First-principles data

Within r2SCAN meta-GGA, Si-site S at the (101) twin boundary in NiSi (MnP structure type) (lowest-energy site, one solute atom per 1.01 nm²) is found to have a distance from the S solute to the nearest Ni atom of 2.17 Å, a distance from the S solute to the nearest Si atom of 2.75 Å, a S solute charge from Bader analysis of -0.66 e and a Voronoi polyhedral volume of the S solute atom of 12.0 Å³.

Within r2SCAN+rVV10, S substituting for Ni at the coincidence interface of NiAl(110) with two sheets of graphene (most stable site, one solute atom per 1.04 nm², matched at 9:20 surface cells, rotated by 30°, graphene strained by 0.8% and -1.2%) (remark: an idealized interface, with no sites tried inside the graphene) is found to have a distance from the S solute to the nearest Ni atom of 2.21 Å, a distance from the S solute to the nearest Al atom of 2.33 Å, a distance from the S solute to the nearest C atom of 2.91 Å, a S solute charge from Bader analysis of -1.38 e and a Voronoi polyhedral volume of the S solute atom of 19.3 Å³.